Simulation summary

Hf2Sn (I4/mmm) was studied in r2SCAN meta-GGA, where its formation energy equals -0.33 eV/atom.

A $\mathrm{V_{Sn}}$ (q = 0) center (site 1 of 2) in MgSn$_{4}$Te$_{5}$ (#12) (30-atom supercell) was studied in DFT (PBEsol), where its calculated maximum gap around the Fermi energy equals 0.327 eV and its calculated E$_{LUMO}$ − E$_{HOMO}$ equals 0.000 eV.

ordered Sc$_{2}$LiAl$_{0.5}$Ga$_{1.5}$ (#38) was studied in DFT (PBEsol), where its cell volume per atom equals 19.0 Å³ per atom.

Within HSE06 hybrid DFT, a (110)-oriented surface of Ta$_{2}$Nb$_{2}$CrN$_{5}$ (#107) (t$_{film}$ = 8.6 Å) (remark: not the ground state) is found to have a largest atomic spin magnetic moment of 3.206 Bohr magnetons.